We ran r²SCAN and r²SCAN+rVV10 on Al2Si2O5(OH)4 (P1) (remark: signs depend on the cell's orientation) and found that its r61 is 0.15 pm/V, its r32 is 0.14 pm/V, its r21 is -0.11 pm/V, its r43 is -0.08 pm/V, its r12 is -0.06 pm/V and its r31 is -0.05 pm/V.
We ran r2SCAN on MoNd2O10Se2 (No. 2) (600 K) and found that its 3rd-order/2nd-order force ratio in percent for thermal displacements with classical statistics is 21, its percentage contribution of four-phonon processes to the scattering of heat-carrying phonons is 17 and its off-diagonal contribution to lattice thermal conductivity in percent is 30.